Task: estimate the MACE-MPA-0 (machine-learned potential) result for Nb3V2N5 [Cm].
Answer: shear modulus (Hill average) 131.8 GPa, Young's modulus (Hill average) 348.9 GPa, Poisson's ratio (Hill average) 0.324, longitudinal speed of sound in a polycrystal 8.303 km/s, transverse speed of sound in a polycrystal 4.236 km/s and elastic Debye temperature 651.8 K

Task: estimate the r2SCAN result for v_{Y}[0] in Y2AuZn7 [P-4m2] (30-atom supercell, referenced to the pure elements).
Answer: formation energy 3.62 eV

Q: What does r²SCAN+rVV10 give for LiOsF6 [R-3] (remark: doubtful: it relaxed to a cell whose proportions differ from the given one's by over 8%)?
A: The volume is 11.8 Å³ per atom.

Q: What does r²SCAN+D3(BJ) give for Br_{N} (3-fold site) in W2N3 (ditungsten trinitride) [P63/mmc] (1-in-24 replacement)?
A: The density of states within about 0.4 eV of the Fermi level is 0.305 states/eV per atom.

Q: What does r2SCAN give for v_{Pd}[0] (site 2 of 4) in YPd9In2 [P4/mmm] (24 atoms per supercell)?
A: The density of states within about 0.4 eV of the Fermi level is 0.574 states/eV per atom.

Task: estimate the BLYP result for Zn_{Au} in BaAuGe [P63/mmc] (1-in-8 replacement) (remark: doubtful: it includes the strain energy of another functional's geometry).
Answer: substitution energy 0.39 eV

Q: What does HSE06 give for a (100)-oriented surface of Pd8AgZn2 [C2/m] (t_film = 13.1 Å) (remark: doubtful: it includes the strain energy of another functional's geometry)?
A: The surface energy is 1.53 J/m².

Task: estimate the HSE06 result for ScRuIn [P-62m] (remark: doubtful: it includes the strain energy of another functional's geometry).
Answer: formation energy -0.45 eV per atom